First-principles data

MgP2TiTe6 [C2, no. 5]; r²SCAN+D3(BJ) (remark: not the ground state; doubtful: it includes the strain energy of another functional's geometry); heat of formation: -0.34 eV/atom
scandium orthoaluminate [R-3c, no. 167]; SevenNet-l3i5 (machine-learned potential); single-crystal elastic constant C11: -2716 GPa; single-crystal elastic constant C12: 3312 GPa; single-crystal elastic constant C13: 95.89 GPa; single-crystal elastic constant C33: 298.5 GPa; single-crystal elastic constant C44: -19.85 GPa